DFT results

low-density amorphous InGaZnO4 (5.24 g/cm³), O atom (neighbours Ga at 1.83 Å (which has 4 O), Zn at 2.03 Å (4 O), In at 2.10 Å (5 O)), quenched sample no. 1, free of defects, convolved with a 1 eV broadening function, energies calibrated on the observed peak of ZnO / LAK with a full core hole on r2SCAN geometries (remark: not checked against measurements; a learned potential made the glass) / O K-edge absorption cross section at the 1st of 4 peaks: 0.95 Mb / maximum cross-section σ_max of O K-edge absorption peak 2 of 4: 0.76 Mb / absolute height of the 3rd of 4 oxygen K-edge absorption peaks: 0.62 Mb / O K-edge NEXAFS peak height (absolute cross section, 4th of 4 peaks): 0.43 Mb